Simulation summary

Formula & Symmetry & System & Functional & Abbe coefficient \\
\hline
Cs2InAlF6 & Fm-3m & gap: HSE06, wavelength: 193, thickness: 500 & an independent-particle absorption spectrum (r2SCAN, shifted to HSE06's gap) & 32.1 \\